Computed values

[r2SCAN] substitutional N at the O site in low-density amorphous InGaZnO₄ (ρ = 5.24 g/cm³), O site with Ga–O = 1.82 Å and In–O = 2.15, 2.19 Å before defect formation (remark: a learned potential made the glass; not checked against measurements, and a related check on crystals missed; the RPA puts such levels lower in energy; one site in one model): E_CBM - E(+1/−1) = 0.76 eV